Simulation summary

Compound  Space group  Method  Calculated direct band gap [eV]
CuGdEuO4  I4mm, no. 107  r2SCAN  0.60